## YAG garnet, B(i) defect
r2SCAN results
remark: the spin is unsure; a lower state may be missing; this charge state isn't settled
local magnetic moment on the B atom in charge state 0, within its PAW sphere: 0.25 Bohr magnetons
local magnetic moment on the B atom in charge state -2, within its PAW sphere: 0.28 Bohr magnetons